Q: What does optB88-vdW//rev-vdW-DF2 give for SiH₃Cl(ads) → SiH₃(ads) + Cl(ads) on Si-terminated TaSi₂(101̄2), CH₃-precovered at 7.9 nm⁻² (surface cell area 1.53 nm²) (remark: the same calculation in rev-vdW-DF2 missed its lab check on clean surfaces' barriers; the layer has a lower arrangement that the search missed; the barrier may be far too high, as the path may not begin at the reactant's lowest pose; the saddle has no imaginary mode on a rigid slab; the surface itself rearranges; further bonds break past the saddle)?
A: The energy of the transition state relative to the gas-phase reactant is 0.68 eV and the energy of the transition state less that on the clean surface, both relative to the gas is 1.18 eV.

Task: estimate the HSE06 result for the Bi_Si–Te_Si center in Si (silicon) (charge 0, spin 1/2, about C3v symmetry, nucleus: Si with 4 Si at 2.36 Å, 4.48 Å from the atom with the most spin, mean of 3 alike, the higher in isotropic coupling's size of 2 such) (remark: probably depends on the cell's size; the isotropic part lacks core polarization).
Answer: principal ²⁹Si hyperfine value (smallest in size) -21.0 MHz, principal ²⁹Si hyperfine value (middle in size) -21.4 MHz and principal ²⁹Si hyperfine value (largest in size) -21.5 MHz

Task: estimate the r2SCAN+rVV10 on rev-vdW-DF2 geometries result for an ordered monolayer of the sulfonic acid C4H10O3S (R-SO3H → RSO3* + ½ H2, R = butyl) on (111) face of bare silver (remark: not checked against measurements; a small difference, which magnifies errors).
Answer: reaction energy per added molecule (on going from 3.47 to 3.97 per nm², negative if favourable) -1.5 eV and reaction energy per added molecule (on going from 3.97 to 4.63 per nm², negative if favourable) -1.4 eV

Task: estimate the r²SCAN result for an In atom (bonded to 6 O at 2.09 to 2.34 Å) in non-crystalline In–Ga–Zn oxide with [In]:[Ga]:[Zn] = 3:1:1 (quenched structure 6, no defects) (remark: such values missed their lab check, which had only other elements; a learned potential made the glass; the sign means little, as η is near 1).
Answer: quadrupole coupling C_Q of ¹¹⁵In 166 MHz and field-gradient asymmetry η 0.97

Task: estimate the RPBE on rescaled r2SCAN geometries result for a free-standing 1.12 nm thick (111) film of RuAl (space group Pm-3m) (13 atomic layers, both faces Al-terminated, with 6.5 O atoms/nm² adsorbed in an ordered layer on the top face, 300 K, current along [1-21]) (remark: not checked against measurements).
Answer: ballistic conductance per width (Fermi level shifted by -0.2 eV) 9.73 G₀/nm, ballistic conductance per width (Fermi level shifted by -0.1 eV) 8.95 G₀/nm, ballistic conductance per width (Fermi level shifted by +0.1 eV) 6.28 G₀/nm and ballistic conductance per width (Fermi level shifted by +0.2 eV) 6.13 G₀/nm

Q: What does r2SCAN on r2SCAN+rVV10 geometries give for one H2O molecule in a-In₂O₃ (most favorable site in one cell, center to nearest glass atom 1 Å before insertion, shortest contact after insertion 1.32 Å for H–O) (remark: not checked against measurements; a learned potential made the glass; bonds of the glass change; for the intact gas, which may also react with the glass)?
A: The solution energy (from the free gas, negative if bound) is 0.15 eV.

Q: What does r2SCAN ΔSCF on HSE06 geometries give for an O atom (bonded to 1 H at 0.99 Å, 1 Zn at 2.05 Å and 1 In at 2.15 Å; bonded to the added H; 3.4 Å into the amorphous InGaZn4O7 from the interface) at an O vacancy with added NH (charge +6; 1.6 Å into the amorphous InGaZn4O7 from the interface) in a stack of amorphous InGaZn₄O₇ capped with amorphous HfO₂ (remark: atoms' shifts narrowly missed their lab check; one small model of the interface; includes a wider rearrangement of the stack; an unsure alignment; atoms move off their sites; the passivant doesn't stay bonded at the defect)?
A: The core-level O 1s binding-energy shift (relative to the mean line inside the amorphous InGaZn4O7 without the defect) is 1.12 eV.

Task: estimate the r²SCAN result for the C_O–W_Hf center in HfZrO₄ (HZO) (space group Pc, No. 7) (polar orthorhombic phase, Hf and Zr in alternate (001) planes, charge 0, on the O site with 2 Hf at 2.04 to 2.13 Å and 1 Zr at 2.17 Å, atom: Hf with 6 O at 2.04 to 2.24 Å and 1 C at 2.28 Å, 2.3 Å from the defect).
Answer: Bader charge of Hf (ground state) 2.59 e and change in the Bader charge of Hf (from the perfect crystal) -0.07 e

Q: What does r²SCAN give for an O atom (bonded to 3 Ga; 3.79 Å from the defect) at interstitial H (charge +1; as a hydroxyl; nearest metals Ga at 2.3 Å, Ga at 2.4 Å, Ga at 2.6 Å, Zn at 2.6 Å and Zn at 3.0 Å) in amorphous Ga-Zn oxide (Ga:Zn = 2:1) (remark: not checked against measurements; a learned potential made the glass; without the cell's charged background, about 0.2 eV higher per unit of positive charge; with the core hole its sign may differ)?
A: The initial-state O 1s binding-energy shift (relative to its element's mean in the defect-free film) is 0.43 eV and the initial-state O 1s binding-energy shift (relative to the same atom without the defect) is 0.46 eV.

Q: What does DD-PBE0 give for interstitial H in amorphous In-W oxide (In:W = 5:1) (mean over sites) (remark: a learned potential made the glass; leaves out levels buried in the valence band, so may be too shallow)?
A: The filled Kohn-Sham level of H relative to the conduction band minimum (charge -1) is -3.26 eV.

Task: estimate the RPBE//rev-vdW-DF2 result for the reaction Pt(CH3)3(Cp)* → Pt(CH2)(CH3)2(Cp)* + H* on Si-terminated PtSi(011) (axes b < a < c) precovered with 5.7 Cl per nm² (surface cell area 1.58 nm²) (remark: the surface itself rearranges; the layer rearranges into a higher form than its reference, and a lower one may exist; the reactant is unbound in this method, so this means little).
Answer: activation barrier from the adsorbed reactant 3.91 eV

Task: estimate the r2SCAN+rVV10 result for the band of the O-H stretch of weakly hydrogen-bonded OH bonded to Si (the higher in wavenumber of 2 such; 2 modes per cell) at the reacting site before the step O-H* + SiMe3(NEt2) → O-SiMe2(NEt2)* + CH4 on SiO₂(101) (α-cristobalite, 4.9 single silanols/nm²) (cell area 1.6 nm²) (remark: such values missed their lab check in r2SCAN+rVV10).
Answer: harmonic wavenumber (intensity-weighted mean) 3773 cm-1 and harmonic wavenumber with D in place of H 2748 cm-1

Task: estimate the rev-vdW-DF2 on r2SCAN+rVV10 geometries result for one Cl2 molecule in organosilicate glass (SiCOH) with CH3/Si = 1 (Si₂₂C₂₂O₃₃H₆₆ model) (remark: not checked against measurements; the glass is a bond-switching model; for the intact gas, which may also react with the glass; in some cells what the saddle joins is unconfirmed, or the barrier is only a lower bound for its path, or a lower path may be missing, or one of the path's saddles is unconfirmed, so the barrier may be too low, or the top is approximate, as no saddle converged).
Answer: barrier to permeation (highest point of the easiest path through the glass, relative to the free gas, median over 5 cells) 0.51 eV and barrier to diffusion (highest point of the easiest path through the glass, relative to the lowest site, median over 5 cells) 0.93 eV

Task: estimate the PBEsol result for the band of the N-C stretch of CH2 bonded to C and N (the 4th highest in wavenumber of 4 such; one mode per cell) at the reacting site after the step Hf(NEtMe)4 → Hf(NEtMe)3* + NEtMe* on clean β-Si₃N₄(0001) surface (cell area 1.5 nm²) (remark: not checked against measurements; the product may have lower forms).
Answer: infrared intensity (per cell, field normal to the surface) 2.9 km/mol

Task: estimate the r²SCAN result for a La_Mo center in MoC (molybdenum monocarbide) (space group P6̄m2, No. 187).
Answer: Bader charge of La 1.23 e, magnetic moment of La 0 μB, relaxation volume 12.2 Å³, shortest La-C distance 2.40 Å and shortest La-Mo distance 2.86 Å

Task: estimate the r²SCAN result for the Be_Ga–V_As center in GaAs (gallium arsenide) (net spin moment of 1 μB for the +1 charge state and 0 μB for the 0, metastable (not ground-state) structure at +1 and 0) (remark: one charge is never the lowest (negative U); one vibration describes it poorly; one charge would lose its carrier to a band; such barriers missed their lab check, and real ones can be far lower).
Answer: classical capture barrier from the configuration-coordinate curves (electron capture at charge +1) 0.17 eV

Task: estimate the r²SCAN result for the Ca_Hf–Ta_Hf center in monoclinic hafnium oxide (ground-state structure at each charge state q) (remark: the supercell may bias an open shell's anisotropy; not checked against measurements).
Answer: slope of the formation energy with tensile biaxial strain in the (001) plane (charge -2, Fermi level at the valence band top) -168 meV/% and slope of the formation energy with tensile strain under uniaxial stress along [100] (charge -2, Fermi level at the valence band top) -126 meV/%

Q: What does TASK on r2SCAN+rVV10 geometries give for S-substituted 2H-MoSe₂ (P63/mmc, 1% of Se replaced, N_S = 3.2×10²⁰ cm⁻³) (bulk layered structure, periodically repeated neutral impurities, r2SCAN+rVV10 lattice of the pure host, spin-orbit coupling not included) (remark: not checked against measurements)?
A: The energy of the conduction valley at 0.25 of the way from K to H relative to the band edge (undoped host) is 0.032 eV, the change on doping in the energy of the conduction valley at 0.25 of the way from K to H relative to the band edge is -0.011 eV, the depth of the valence valley at K below the valence band edge (undoped host) is 0.330 eV and the change on doping in the depth of the valence valley at K below the valence band edge is 0.007 eV.

Q: What does ωB97X-D3(BJ) give for gaseous GaFI2?
A: The dipole moment is 1.55 D.

Task: estimate the rev-vdW-DF2 result for the Pt(111) surface reaction H* + AlF* → HF* + Al* (remark: this method puts whole depositions too far uphill).
Answer: reaction energy (each species adsorbed separately) 2.33 eV

Q: What does harmonic transition-state theory on RPBE//rev-vdW-DF2 give for the reaction Al(EtCp)Cl2* → AlCl2* + (EtCp)* on Al-terminated NiAl(100)?
A: The log10 of the backward rate constant in s⁻¹ (300 °C, per site at unit coverages) is 6.5 and the log10 of the reaction probability per collision from the gas (300 °C) is 0.0.

Task: estimate the HSE06 result for the Mg_C–S_C center in cubic diamond (carbon) (charge -1, spin 1/2, about Cs symmetry, nucleus: S with 3 C at 1.71 to 1.84 Å and 1 Mg at 2.12 Å, part of the defect and with the most spin) (remark: this charge is never the stable one; probably depends on the cell's size; the isotropic part lacks core polarization).
Answer: principal ³³S hyperfine value (smallest in size) -0.41 MHz, principal ³³S hyperfine value (middle in size) 4.83 MHz and principal ³³S hyperfine value (largest in size) 76.4 MHz

Task: estimate the PBEsol on HSE06 geometries result for the N_O–V_O center in hexagonal lanthanum oxide (space group P3̄m1, No. 164) (charge 0, spin 1/2, on the O site with 6 La at a mean 2.73 Å and the O site with 4 La at a mean 2.39 Å, about Cs symmetry, nucleus: La with 7 O at 2.35 to 2.75 Å, 3.82 Å from the atom with the most spin, mean of 2 alike) (remark: the isotropic part lacks core polarization).
Answer: isotropic ¹³⁹La hyperfine coupling a 14.1 MHz and axial ¹³⁹La hyperfine coupling b (A∥ = a + 2b) 0.17 MHz

Q: What does DD-r2SCAN give for a vanadium substitutional on aluminum in AlAs (aluminum arsenide) (ground-state structure at each charge state q) (remark: not checked against measurements)?
A: The isotropic principal value of the elastic dipole (positive if it expands the crystal) (charge 0) is 1.3 eV.